Simulation summary

[LDA] BiF₆K (P4₂/mcm), substitutional Si on the Bi site, 1 in 4: net spin moment of the cell = 1 μB, largest spin moment on one atom = 0.169 μB
[r²SCAN] Al₂In₃P₅ (Imm2), neutral P vacancy (site 1 of 3), 30-atom cell: net spin moment of the cell = 1 μB, largest spin moment on one atom = 0.103 μB
[revPBE] B₆Ba (R-3m), neutral B vacancy, under +3% of biaxial strain in the (111) plane, 28-atom cell (remark: doubtful): net spin moment of the cell = 0.185 μB, largest spin moment on one atom = 0.068 μB
[r2SCAN+rVV10] Ge3SiO8 (C2/m), neutral Ge vacancy (site 1 of 2), 48-atom cell: net spin moment of the cell = 4 μB, largest spin moment on one atom = 0.623 μB
[revPBE] MgAgAs-type GePtTi, substitutional Co on the Pt site, 1 in 8 (remark: doubtful): net spin moment of the cell = 0.001 μB, largest spin moment on one atom = 0.000 μB
[r2SCAN+rVV10] GaIn₃Se₂Te₂ (P3m1), substitutional Pb on the In site (next to 1 In and 3 Te), 1 in 12 (remark: doubtful: the moment doesn't fit the electron count, so bands are partly filled on this k-mesh): net spin moment of the cell = 0.707 μB, largest spin moment on one atom = 0.087 μB
[rVV10] Hf₃N₄O₆Ti₃ (Amm2), substitutional Cl on the O site (next to 4 Ti), 16.7% Cl: net spin moment of the cell = 1 μB, largest spin moment on one atom = 0.794 μB
[GGA-PBE] GeMg₂O₆Sn (R3), substitutional B on the Sn site, 1 in 4: net spin moment of the cell = 0.999 μB, largest spin moment on one atom = 0.216 μB
[r²SCAN] ClCrO₄Sr₂ (Pbcm), substitutional Te on the Cl site, 1 in 4: net spin moment of the cell = 3 μB, largest spin moment on one atom = 0.676 μB
[GGA-PBEsol] GeN₄Si₂ (Pm), neutral Si vacancy (site 1 of 4), 28-atom cell: net spin moment of the cell = 4 μB
[GGA-PBEsol] Cd₃SeTe₃Zn (R3m), substitutional Cu on the Cd site (site 3 of 3), 1 in 12 (remark: doubtful: the moment doesn't fit the electron count, so bands are partly filled on this k-mesh): net spin moment of the cell = 0.551 μB, largest spin moment on one atom = 0.109 μB
[AM05] AlAs₂Ga (P3m1), neutral As vacancy (next to 1 Al and 3 Ga), under +2.4% of biaxial strain in the (0001) plane, 32-atom cell (remark: doubtful): net spin moment of the cell = 0.335 μB, largest spin moment on one atom = 0.046 μB